{"compound": "tetragonal P42/nmc phase of HfO₂ with 3.12% of the O sublattice left vacant without charge compensation", "system": "Hf₃₂O₆₂ supercell in its lowest-energy orientation, clamped to the +2% biaxially strained (111) plane of the polar phase", "method": "r²SCAN+rVV10", "remark": "not checked against measurements; the tetragonal cell is distorted, and is tetragonal only on average", "mean optical permittivity": 5.06}
{"compound": "tetragonal (P42/nmc) HfO2 with Ni on 3.12% of the cation sites and compensating vacancies on 1.56% of the O sites", "system": "stress-free, one quasi-random Hf31NiO63 cell", "method": "DFT-LDA", "remark": "not checked against measurements; the tetragonal cell is distorted, and is tetragonal only on average; the cell is held, and may deform if free", "mean optical permittivity": 5.23}
{"compound": "ZrO₂ (polar orthorhombic Pca2₁) doped with Sb on 18.8% of the cation sublattice and charge-balanced by vacancies on 4.69% of O sites", "system": "0 GPa, Zr₂₆Sb₆O₆₁ quasirandom supercell, single configuration", "method": "r2SCAN meta-GGA", "remark": "not checked against measurements", "mean optical permittivity": 5.26}
{"compound": "m-phase HfO₂ (P21/c) with a carbon content of 3.12% of all cations", "system": "0 GPa, Hf₃₁CO₆₄ quasirandom supercell, single configuration", "method": "DFT-LDA", "remark": "not checked against measurements", "mean optical permittivity": 4.89}
{"compound": "P21/c ZrO₂ with 12.5% of the cations replaced by Bi, charge-balanced by O vacancies at 3.12% site concentration", "system": "0 GPa, Zr₂₈Bi₄O₆₂ quasirandom supercell, single configuration", "method": "DFT-LDA", "remark": "not checked against measurements", "mean optical permittivity": 5.44}
{"compound": "tetragonal (P42/nmc) ZrO2 with Sb on 12.5% of the cation sites and compensating vacancies on 3.12% of the O sites", "system": "stress-free, one quasi-random Zr28Sb4O62 cell", "method": "HSE06 hybrid DFT", "remark": "not checked against measurements; the tetragonal cell is distorted, and is tetragonal only on average", "mean optical permittivity": 4.87}
{"compound": "In-doped tetragonal (P42/nmc) HfO₂ with In on 6.25% of cation sites and compensating vacancies on 1.56% of O sites", "system": "in-plane lattice fixed to the polar phase's (111) plane at 0% biaxial strain, most stable orientation of this phase, one Hf₃₀In₂O₆₃ special quasirandom structure", "method": "r²SCAN+rVV10", "remark": "not checked against measurements; the tetragonal cell is distorted, and is tetragonal only on average", "mean optical permittivity": 4.70}
{"compound": "Al-doped tetragonal (P42/nmc) Hf₀.₅Zr₀.₅O₂ with Al on 6.25% of cation sites and compensating vacancies on 1.56% of O sites", "system": "in-plane lattice fixed to the polar phase's (001) plane at -2% biaxial strain, most stable orientation of this phase, one Hf₁₅Zr₁₅Al₂O₆₃ special quasirandom structure", "method": "DFT-LDA", "remark": "not checked against measurements", "mean optical permittivity": 5.29}
{"compound": "polar orthorhombic (Pca21) HfO2 with Cr on 12.5% of the cation sites and compensating vacancies on 3.12% of the O sites", "system": "stress-free, one quasi-random Hf28Cr4O62 cell", "method": "r²SCAN+rVV10", "remark": "not checked against measurements", "mean optical permittivity": 4.82}
{"compound": "P21/c Hf₀.₅Zr₀.₅O₂ with 18.8% of the cations replaced by Lu, charge-balanced by O vacancies at 4.69% site concentration", "system": "0 GPa, Hf₁₃Zr₁₃Lu₆O₆₁ quasirandom supercell, single configuration", "method": "DFT (PBEsol)", "remark": "not checked against measurements", "mean optical permittivity": 4.89}
{"compound": "monoclinic (P21/c) HfO2 with W on 6.25% of the cation sites and compensating vacancies on 3.12% of the cation sites", "system": "stress-free, one quasi-random Hf29W2O64 cell", "method": "HSE06 hybrid DFT", "remark": "not checked against measurements", "mean optical permittivity": 4.34}
{"compound": "ZrO₂ (polar orthorhombic Pca2₁) doped with Ni on 6.25% of the cation sublattice and charge-balanced by vacancies on 3.12% of O sites", "system": "0 GPa, Zr₃₀Ni₂O₆₂ quasirandom supercell, single configuration", "method": "HSE06 hybrid DFT", "remark": "not checked against measurements", "mean optical permittivity": 4.60}
{"compound": "Sc-doped tetragonal (P42/nmc) Hf₀.₅Zr₀.₅O₂ with Sc on 6.25% of cation sites and compensating vacancies on 1.56% of O sites", "system": "in-plane lattice fixed to the polar phase's (111) plane at 0% biaxial strain, most stable orientation of this phase, one Hf₁₅Zr₁₅Sc₂O₆₃ special quasirandom structure", "method": "r²SCAN+rVV10", "remark": "not checked against measurements", "mean optical permittivity": 4.90}
{"compound": "polar o-HfO₂ co-doped with cation-site Ta (3.12%) and anion-site N (1.56%)", "system": "0 GPa, Hf₃₁TaO₆₃N quasirandom supercell, single configuration", "method": "r2SCAN meta-GGA", "remark": "not checked against measurements", "mean optical permittivity": 4.79}
{"compound": "Eu-doped tetragonal (P42/nmc) HfO₂ with Eu on 12.5% of cation sites and compensating vacancies on 3.12% of O sites", "system": "0 GPa, Hf₂₈Eu₄O₆₂ quasirandom supercell, single configuration", "method": "DFT-LDA", "remark": "not checked against measurements; the tetragonal cell is distorted, and is tetragonal only on average", "mean optical permittivity": 5.09}
{"compound": "t-phase (P42/nmc) ZrO₂ with 12.5% Ce substitution on the cation sublattice in a clustered, adjacent-site configuration", "system": "fully relaxed Zr₂₈Ce₄O₆₄ supercell", "method": "DFT-LDA", "remark": "not checked against measurements", "mean optical permittivity": 5.90}
{"compound": "monoclinic (P21/c) HfO₂ with Gd on 12.5% and Ge on 6.25% of cation sites and compensating vacancies on 3.12% of O sites", "system": "0 GPa, Hf₂₆Gd₄Ge₂O₆₂ quasirandom supercell, single configuration", "method": "DFT (PBEsol)", "remark": "not checked against measurements; a more distorted form of the stress-free monoclinic phase is lower", "mean optical permittivity": 4.80}
{"compound": "polar Pca2₁ ZrO₂ with cation-site fractions of 3.12% Mg and 3.12% W", "system": "0 GPa, Zr₃₀MgWO₆₄ quasirandom supercell, single configuration", "method": "r²SCAN+rVV10", "remark": "not checked against measurements", "mean optical permittivity": 5.08}
{"compound": "tetragonal (P42/nmc) ZrO2 with Lu on 12.5% of the cation sites and compensating vacancies on 3.12% of the O sites", "system": "stress-free, one quasi-random Zr28Lu4O62 cell", "method": "DFT-LDA", "remark": "not checked against measurements", "mean optical permittivity": 5.44}
{"compound": "Hf₀.₂₅Zr₀.₇₅O₂ in the tetragonal P42/nmc phase with 6.25% germanium substitution on the cation sublattice", "system": "0 GPa, Zr₂₃Hf₇Ge₂O₆₄ quasirandom supercell, single configuration", "method": "HSE06 hybrid DFT", "remark": "not checked against measurements; the cell is held, and may deform if free", "mean optical permittivity": 4.61}
{"compound": "t-phase ZrO₂ (space group P42/nmc) with 3.12 cation% Ca and 3.12 cation% Mo", "system": "0 GPa, Zr₃₀CaMoO₆₄ quasirandom supercell, single configuration", "method": "DFT (PBEsol)", "remark": "not checked against measurements", "mean optical permittivity": 5.59}
{"compound": "Sn-doped t-ZrO₂ (P42/nmc) with 6.25% cation substitution and 1.56% of O sites vacant, the vacancies left uncompensated", "system": "0 GPa, Zr₃₀Sn₂O₆₃ quasirandom supercell, single configuration", "method": "DFT (PBEsol)", "remark": "not checked against measurements", "mean optical permittivity": 5.65}
{"compound": "monoclinic Hf₀.₅Zr₀.₅O₂ (P21/c) alloyed with Ga and Ta at 12.5% and 12.5% of the metal sites, respectively", "system": "0 GPa, Hf₁₂Zr₁₂Ga₄Ta₄O₆₄ quasirandom supercell, single configuration", "method": "DFT (PBEsol)", "remark": "not checked against measurements", "mean optical permittivity": 5.21}
{"compound": "polar o-ZrO₂ with 12.5% of the cations replaced by La, placed by filling adjacent cation planes normal to its b axis in turn, and 3.12% of the O sites vacant for compensation", "system": "fully relaxed Zr₂₈La₄O₆₂ supercell", "method": "DFT-LDA", "remark": "not checked against measurements", "mean optical permittivity": 5.38}
{"compound": "Hf₀.₅Zr₀.₅O₂ in the tetragonal P42/nmc phase with 9.38% cerium substitution on the cation sublattice", "system": "0 GPa, Zr₁₅Hf₁₄Ce₃O₆₄ quasirandom supercell, single configuration", "method": "HSE06 hybrid DFT", "remark": "not checked against measurements", "mean optical permittivity": 4.71}
{"compound": "m-phase Hf₀.₅Zr₀.₅O₂ (P21/c) with a cerium content of 6.25% of all cations", "system": "0 GPa, Hf₁₅Zr₁₅Ce₂O₆₄ quasirandom supercell, single configuration", "method": "r2SCAN meta-GGA", "remark": "not checked against measurements", "mean optical permittivity": 4.82}
{"compound": "tetragonal (P42/nmc) Hf0.5Zr0.5O2 with S on 6.25% of the anion sites", "system": "0 GPa, Hf₁₆Zr₁₆O₆₀S₄ quasirandom supercell, single configuration", "method": "r2SCAN meta-GGA", "remark": "not checked against measurements; the tetragonal cell is distorted, and is tetragonal only on average", "mean optical permittivity": 5.19}
{"compound": "polar orthorhombic (Pca21) ZrO2 with Pr on 6.25% of the cation sites and compensating vacancies on 1.56% of the O sites", "system": "stress-free, one quasi-random Zr30Pr2O63 cell", "method": "DFT-LDA", "remark": "not checked against measurements", "mean optical permittivity": 5.44}
{"compound": "t-phase (P42/nmc) ZrO₂ with 12.5% Ge substitution on the cation sublattice in a clustered, adjacent-site configuration", "system": "fully relaxed Zr₂₈Ge₄O₆₄ supercell", "method": "r²SCAN+rVV10", "remark": "not checked against measurements", "mean optical permittivity": 4.99}
{"compound": "HfO₂ in the tetragonal P42/nmc phase with 75% zirconium substitution on the cation sublattice", "system": "0 GPa, Zr₂₄Hf₈O₆₄ quasirandom supercell, single configuration", "method": "HSE06 hybrid DFT", "remark": "not checked against measurements", "mean optical permittivity": 4.67}
{"compound": "In-doped tetragonal (P42/nmc) Hf₀.₅Zr₀.₅O₂ with In on 12.5% of cation sites and compensating vacancies on 3.12% of O sites", "system": "0 GPa, Hf₁₄Zr₁₄In₄O₆₂ quasirandom supercell, single configuration", "method": "HSE06 hybrid DFT", "remark": "not checked against measurements; the tetragonal cell is distorted, and is tetragonal only on average; the cell is held, and may deform if free", "mean optical permittivity": 4.48}
{"compound": "Ga-doped tetragonal (P42/nmc) ZrO₂ with Ga on 6.25% of cation sites and compensating vacancies on 1.56% of O sites", "system": "in-plane lattice fixed to the polar phase's (001) plane at -3% biaxial strain, most stable orientation of this phase, one Zr₃₀Ga₂O₆₃ special quasirandom structure", "method": "DFT-LDA", "remark": "not checked against measurements", "mean optical permittivity": 5.49}